Simulation summary

Task: estimate the r2SCAN+rVV10 result for InSn2Sb [I-42d].
Answer: atomic volume 35.2 Å3/atom

Task: estimate the r²SCAN result for orthorhombic Ga4CoTh [#63].
Answer: atomic volume 17.6 Å3/atom